Calculated properties

LAK ΔSCF on r2SCAN geometries gives a metal with a share of the trapped electrons at interstitial H (charge -1; with two electrons trapped on metals) in indium gallium oxide (amorphous, 2 In per 1 Ga) (remark: not checked against measurements; a learned potential made the glass; some sites may ionize in a larger cell; some sites aren't minima in HSE06; some sites include a lasting rearrangement of the glass; most sites are probably less stable than at charge +1) an In 3d XPS BE shift variability between sites where the probed atom is In (1 SD, n = 48) of 0.28 eV.
HSE06 ΔSCF on r2SCAN geometries gives the nearest metal to an H on metal at an O vacancy holding two H (charge +2) in a-InGaZnO (In:Ga:Zn = 3:1:2) (remark: not checked against measurements; a learned potential made the glass; some sites include a lasting rearrangement of the glass) an In 3d XPS BE shift variability between sites where the probed atom is In (1 SD, n = 4) of 0.30 eV.